At the r2SCAN level, hexagonal aluminum diboride [P6/mmm, hexagonal] (at the r2SCAN equilibrium geometry) shows a mean Fermi velocity of 15.8 ×10⁵ m/s. According to PBEsol, Rh3Pb2S2 [R-3m] (r2SCAN structure) has a mean Fermi velocity of 3.66 ×10⁵ m/s. At the PBEsol level, hexagonal ScRu₆P₄ [P6̄m2, hexagonal] (at the r2SCAN equilibrium geometry) shows a mean Fermi velocity of 3.63 ×10⁵ m/s. According to r2SCAN, tetragonal ZrGeTe [P4/nmm, tetragonal] (at the r2SCAN equilibrium geometry) has a mean Fermi velocity of 7.56 ×10⁵ m/s.